[r²SCAN] As4BeCdGe2 [I-4, No. 82], Sb dopant on a Ge site (site 1 of 2), 1 in 10: length of lattice vector a = 5.698 Å, c lattice constant = 11.25 Å, average bond length at the dopant site (4 nearest neighbors) = 2.698 Å, relative change in mean atomic volume = 1.754 %
[r²SCAN] iron cobalt nickel selenide (FeCo2NiSe6) [R3, No. 146]: length of lattice vector a = 6.023 Å, c lattice constant = 15.91 Å
[r2SCAN+D3(BJ)] t-selenium, substitutional Al, 5.56% Al: length of lattice vector a = 4.170 Å, c lattice constant = 5.029 Å, average bond length at the dopant site (2 nearest neighbors) = 2.494 Å, relative change in mean atomic volume = -7.400 %
[r2SCAN+D3(BJ)] hafnium titanium telluride (HfTi2Te6) [P-31m, No. 162]: length of lattice vector a = 6.669 Å, c lattice constant = 6.608 Å, theoretical density = 6.783 g/cm3, mean distance to the closest neighbouring atom = 2.788 Å, average layer spacing d_avg = 6.608 Å
[r²SCAN] In3Al5N6P2 [P3m1], Ge substituting for Al (site 2 of 5), 1 in 15: length of lattice vector a = 3.441 Å, c lattice constant = 22.91 Å, mean nearest-neighbor distance d_NN of the dopant site = 1.899 Å, relative change in mean atomic volume = 0.420 %
[r²SCAN] Pd-In compound Pd2In3 [P-3m1, No. 164], Cu dopant on an In site (11-fold site), 1 in 18: length of lattice vector a = 4.539 Å, c lattice constant = 5.523 Å, average bond length at the dopant site (11 nearest neighbors) = 2.932 Å, relative change in mean atomic volume = -1.195 %
[r²SCAN] Mg-Cu-In compound Mg4CuIn [C2/c, No. 15], Li dopant on a Mg site (13-fold site), 1 in 16: length of lattice vector a = 7.996 Å, b-axis length = 12.54 Å, c lattice constant = 5.214 Å, average bond length at the dopant site (13 nearest neighbors) = 3.147 Å, relative change in mean atomic volume = -0.468 %
[r2SCAN+rVV10] vanadium niobium molybdenum telluride (V2NbMoTe8) [Pmm2, No. 25], Mn dopant on a vanadium site (site 1 of 2), 1 in 4: length of lattice vector a = 3.660 Å, b-axis length = 13.59 Å, c lattice constant = 6.329 Å, average bond length at the dopant site (6 nearest neighbors) = 2.709 Å, relative change in mean atomic volume = 0.260 %
[r²SCAN] Ni2GaO4 [I41/amd], Fe substituting for Ga, 1 in 4: length of lattice vector a = 5.803 Å, c lattice constant = 8.192 Å, average bond length at the dopant site (4 nearest neighbors) = 1.884 Å, relative change in mean atomic volume = 0.409 %
[HSE06] wurtz-stannite AgCd2GaS4, Ni dopant on a Ga site, 1 in 4: length of lattice vector a = 8.180 Å, b-axis length = 6.936 Å, c lattice constant = 6.628 Å, average bond length at the dopant site (4 nearest neighbors) = 2.235 Å, relative change in mean atomic volume = -0.714 %
[r²SCAN] hexagonal tungsten disilicide [P6222, No. 180], Pt dopant on a W site, 1 in 9: length of lattice vector a = 4.600 Å, c lattice constant = 6.615 Å, average bond length at the dopant site (10 nearest neighbors) = 2.648 Å, relative change in mean atomic volume = 1.528 %
[r²SCAN] Ag6InAl [R-3]: length of lattice vector a = 7.675 Å, c lattice constant = 8.566 Å
[r2SCAN+D3(BJ)] S2Se4Sn3 [P-3m1, No. 164], Cl dopant on a S site, 1 in 8: length of lattice vector a = 3.784 Å, c lattice constant = 18.50 Å, average bond length at the dopant site (3 nearest neighbors) = 2.784 Å, relative change in mean atomic volume = 0.803 %
[r²SCAN] lanthanum telluride (La4Te7) [Cmm2, No. 35], I dopant on a Te site (5-fold site), 1 in 21: length of lattice vector a = 9.080 Å, b-axis length = 9.081 Å, c lattice constant = 9.162 Å, average bond length at the dopant site (5 nearest neighbors) = 3.435 Å, relative change in mean atomic volume = 0.532 %
[r²SCAN] B1 gallium phosphide: length of lattice vector a = 5.115 Å, theoretical density = 4.997 g/cm3, mean distance to the closest neighbouring atom = 2.558 Å, average distance from Ga to its 6 nearest neighbors = 2.558 Å; vs experiment: GaP (cubic -43m, F-43m): density 4130 kg/m³, or 4.13 g/cm³
[r²SCAN] scandium gallium aluminum nitride (Sc2GaAl3N6) [P4mm, No. 99], Co dopant on an Al site (site 3 of 3), 1 in 12: length of lattice vector a = 3.017 Å, c lattice constant = 12.65 Å, average bond length at the dopant site (6 nearest neighbors) = 2.112 Å, relative change in mean atomic volume = -0.310 %